Computed values

At the r2SCAN+rVV10 with HSE06 band edges level, the P_In defect in ordered In₀.₇₅Al₀.₂₅As (P4̄3m, no. 215) (atomically ordered alloy, growth limit most favourable to defect formation, phosphorus and indium chemical potentials of -0.24 and -0.72 eV, respectively, measured from the elements) (remark: not checked against measurements) shows a ΔEf(q = +2) with the Fermi energy at the VBM of 0.70 eV, a ΔEf(q = +1) with the Fermi energy at the VBM of 1.28 eV, a ΔEf(q = 0) with the Fermi energy at the VBM of 2.15 eV, a ΔEf(q = -1) with the Fermi energy at the VBM of 3.61 eV and an E_form (EF at midgap) of 1.74 eV. At the r2SCAN+rVV10 with HSE06 band edges level, the H_Se defect in gamma-InSe (R3m, no. 160) (at the 3a Wyckoff position, CN = 3 (In), d_avg = 2.65 Å, growth conditions most favourable for incorporation, Δμ(H) = -0.71 eV, Δμ(Se) = -1.31 eV, zero = pure element) (remark: not checked against measurements) shows a ΔEf(q = +1) with the Fermi energy at the VBM of 1.73 eV, a ΔEf(q = 0) with the Fermi energy at the VBM of 2.42 eV, a ΔEf(q = -1) with the Fermi energy at the VBM of 3.09 eV, a ΔEf(q = -2) with the Fermi energy at the VBM of 4.98 eV and an E_form (EF at midgap) of 2.31 eV. According to r2SCAN with HSE06 band edges, Si on O's site in monoclinic HfO2 (P21/c) (on the 4e site with 3 Hf + 1 O neighbours at a mean 2.19 Å, in the growth that favours it most, with chemical potentials relative to the elements of 0 eV for Si and -4.85 eV for O) (remark: not checked against measurements) has a ΔEf(q = +3) with the Fermi energy at the VBM of -5.62 eV, a ΔEf(q = +2) with the Fermi energy at the VBM of -2.83 eV, a ΔEf(q = +1) with the Fermi energy at the VBM of 1.52 eV, a ΔEf(q = 0) with the Fermi energy at the VBM of 5.56 eV, a ΔEf(q = -1) with the Fermi energy at the VBM of 10.22 eV and a ΔEf(q = -2) with the Fermi energy at the VBM of 14.87 eV. At the r2SCAN with HSE06 band edges level, the Pd_Si defect in 4H-SiC (at the 2b Wyckoff position, CN = 4 (C), d_avg = 1.89 Å, growth conditions most favourable for incorporation, Δμ(Pd) = -0.73 eV, Δμ(Si) = -0.59 eV, zero = pure element) (remark: not checked against measurements) shows a ΔEf(q = +2) with the Fermi energy at the VBM of 3.92 eV, a ΔEf(q = +1) with the Fermi energy at the VBM of 4.55 eV, a ΔEf(q = 0) with the Fermi energy at the VBM of 5.72 eV, a ΔEf(q = -1) with the Fermi energy at the VBM of 7.42 eV, a ΔEf(q = -2) with the Fermi energy at the VBM of 10.17 eV and an E_form (EF at midgap) of 5.72 eV. At the r2SCAN+rVV10 with HSE06 band edges level, the Br_Se defect in 2H-MoSe₂ (growth conditions chosen to minimise the dopant's formation energy, chemical potentials of -1.09 eV (Br) and -1.06 eV (Se) referenced to the elements) (remark: not checked against measurements) shows a ΔEf(q = +1) with the Fermi energy at the VBM of 0.37 eV, a ΔEf(q = 0) with the Fermi energy at the VBM of 1.42 eV, a ΔEf(q = -1) with the Fermi energy at the VBM of 2.74 eV and an E_form (EF at midgap) of 1.07 eV. According to r2SCAN with HSE06 band edges, the Fᵢ defect in ceria (CeO₂) (μ_F − μ_F(elemental) = 0 eV) (remark: a lower state may be missing; not checked against measurements) has a ΔEf(q = -1) with the Fermi energy at the VBM of 0.47 eV and an E_form (EF at midgap) of -1.35 eV. According to HSE, the Br_O defect in anatase (TiO₂) (using elemental reference phases for the atomic chemical potentials) (remark: an unsure finite-size correction; not checked against measurements) has a ΔEf(q = +7) with the Fermi energy at the VBM of -6.58 eV. According to r2SCAN with HSE06 band edges, the I_As defect in GaAs (growth conditions chosen to minimise the dopant's formation energy, chemical potentials of -1.06 eV (I) and -0.9 eV (As) referenced to the elements) (remark: not converged with the cell's size; not checked against measurements) has a ΔEf(q = +2) with the Fermi energy at the VBM of 0.62 eV and an E_form (EF at midgap) of 1.97 eV. According to r2SCAN+rVV10 with HSE06 band edges, the Si_Se defect in As₂Se₃ (C2/m, no. 12) (4i Wyckoff site, 3 As neighbours, mean distance 2.64 Å, most favourable growth conditions, Δμ_Si = -1.1 eV and Δμ_Se = -0.2 eV relative to the elemental phases) (remark: not checked against measurements) has a ΔEf(q = 0) with the Fermi energy at the VBM of 2.46 eV, a ΔEf(q = -1) with the Fermi energy at the VBM of 3.15 eV, a ΔEf(q = -2) with the Fermi energy at the VBM of 3.27 eV and an E_form (EF at midgap) of 2.21 eV. At the r2SCAN with HSE06 band edges + a hydrogenic model with r2SCAN's band mass level, the F_O defect in rutile GeO₂ (growth conditions chosen to minimise the dopant's formation energy, chemical potentials of -3.29 eV (F) and -2.73 eV (O) referenced to the elements) (remark: not checked against measurements) shows a ΔEf(q = 0) with the Fermi energy at the VBM of 1.50 eV. According to r2SCAN with HSE06 band edges, La on Zr's site in ZrO2 (P42/nmc) (in the growth that favours it most, with chemical potentials relative to the elements of -8.09 eV for La and -8.96 eV for Zr) (remark: not checked against measurements) has a ΔEf(q = -1) with the Fermi energy at the VBM of 3.69 eV and an E_form (EF at midgap) of 0.84 eV. At the r2SCAN with HSE06 band edges level, the Si_P defect in GaP (growth conditions chosen to minimise the dopant's formation energy, chemical potentials of 0 eV (Si) and -1.05 eV (P) referenced to the elements) (remark: not checked against measurements) shows a ΔEf(q = 0) with the Fermi energy at the VBM of 1.31 eV, a ΔEf(q = -1) with the Fermi energy at the VBM of 1.53 eV and an E_form (EF at midgap) of 0.40 eV. At the r2SCAN with HSE06 band edges level, the Nᵢ defect in ordered Hf₀.₅Zr₀.₅O₂ (P2₁, no. 4) (chemically ordered alloy, growth conditions giving the lowest formation energy, Δμ(N) = -1.03 eV with respect to elemental N) (remark: a lower state may be missing; not checked against measurements) shows a ΔEf(q = +3) with the Fermi energy at the VBM of 0.80 eV, a ΔEf(q = +2) with the Fermi energy at the VBM of 2.28 eV, a ΔEf(q = +1) with the Fermi energy at the VBM of 3.60 eV, a ΔEf(q = 0) with the Fermi energy at the VBM of 5.55 eV, a ΔEf(q = -1) with the Fermi energy at the VBM of 8.34 eV and a ΔEf(q = -2) with the Fermi energy at the VBM of 12.10 eV. At the HSE level, the Ru_Li defect in ferroelectric LiTaO₃ (R3c, no. 161) (using elemental reference phases for the atomic chemical potentials) (remark: a hybrid suits this metal reservoir poorly; not checked against measurements) shows a ΔEf(q = -1) with the Fermi energy at the VBM of 10.09 eV. According to r2SCAN with HSE06 band edges, the F_O defect in monoclinic Ga₂O₃ (4i Wyckoff site, 3 Ga neighbours, mean distance 1.91 Å, most favourable growth conditions, Δμ_F = -3.82 eV and Δμ_O = -3.37 eV relative to the elemental phases) (remark: not checked against measurements) has a ΔEf(q = +1) with the Fermi energy at the VBM of -3.06 eV and an E_form (EF at midgap) of -0.96 eV. At the r2SCAN with HSE06 band edges level, the Asᵢ defect in InN (μ_As − μ_As(elemental) = -0.78 eV) (remark: an unsure finite-size correction; a lower state may be missing; not checked against measurements) shows a ΔEf(q = +3) with the Fermi energy at the VBM of 2.10 eV and an E_form (EF at midgap) of 3.11 eV. According to r2SCAN with HSE06 band edges, Si on O's site in tetragonal PbTiO3 (P4mm) (on the 1b site with 1 Ti neighbours at a mean 1.76 Å, in the growth that favours it most, with chemical potentials relative to the elements of -3.77 eV for Si and -2.69 eV for O) (remark: a lower state may be missing; not checked against measurements) has a ΔEf(q = +2) with the Fermi energy at the VBM of 3.89 eV. According to r2SCAN with HSE06 band edges, interstitial Ru in zinc-blende ZnSe (F-43m) (in the growth that favours it most, with chemical potentials relative to the elements of 0 eV for Ru) (remark: a lower state may be missing; not checked against measurements) has a ΔEf(q = +2) with the Fermi energy at the VBM of 1.22 eV, a ΔEf(q = +1) with the Fermi energy at the VBM of 2.13 eV, a ΔEf(q = 0) with the Fermi energy at the VBM of 3.63 eV, a ΔEf(q = -1) with the Fermi energy at the VBM of 6.41 eV, a ΔEf(q = -2) with the Fermi energy at the VBM of 9.15 eV and an E_form (EF at midgap) of 3.34 eV. At the r2SCAN with HSE06 band edges + a polaron self-interaction correction level, Zr on Si's site in alpha-quartz SiO2 (P3221) (in the growth that favours it most, with chemical potentials relative to the elements of -2.43 eV for Zr and 0 eV for Si) (remark: not converged with the cell's size; not checked against measurements) shows a ΔEf(q = +1) with the Fermi energy at the VBM of 0.85 eV. At the r2SCAN with HSE06 band edges level, the As_N defect in AlN (growth conditions chosen to minimise the dopant's formation energy, chemical potentials of -1.25 eV (As) and -3.26 eV (N) referenced to the elements) (remark: not checked against measurements) shows a ΔEf(q = +2) with the Fermi energy at the VBM of 1.52 eV, a ΔEf(q = +1) with the Fermi energy at the VBM of 2.26 eV, a ΔEf(q = 0) with the Fermi energy at the VBM of 3.69 eV, a ΔEf(q = -1) with the Fermi energy at the VBM of 9.44 eV, a ΔEf(q = -2) with the Fermi energy at the VBM of 15.59 eV and an E_form (EF at midgap) of 3.69 eV. According to r2SCAN+rVV10 with HSE06 band edges, N on Se's site in α-GeSe (Pnma) (in the growth that favours it most, with chemical potentials relative to the elements of -1.03 eV for N and -0.45 eV for Se) (remark: not converged with the cell's size; not checked against measurements) has a ΔEf(q = 0) with the Fermi energy at the VBM of 2.41 eV. According to r2SCAN with HSE06 band edges, the F_O defect in MgO (growth conditions chosen to minimise the dopant's formation energy, chemical potentials of -5.76 eV (F) and -5.95 eV (O) referenced to the elements) (remark: not checked against measurements) has a ΔEf(q = +1) with the Fermi energy at the VBM of -3.69 eV and an E_form (EF at midgap) of -0.42 eV. At the HSE level, the Alᵢ defect in beta-Si₃N₄ (using elemental reference phases for the atomic chemical potentials) (remark: a lower state may be missing; an unsure finite-size correction; not checked against measurements) shows a ΔEf(q = -5) with the Fermi energy at the VBM of 29.44 eV. At the r2SCAN with HSE06 band edges level, the Tiᵢ defect in B3 AlP (at the chemical-potential limit giving the lowest formation energy, Δμ(Ti) = -1.31 eV (elemental reference)) (remark: a lower state may be missing; not checked against measurements) shows a ΔEf(q = +2) with the Fermi energy at the VBM of 0.42 eV, a ΔEf(q = +1) with the Fermi energy at the VBM of 1.28 eV and an E_form (EF at midgap) of 2.42 eV.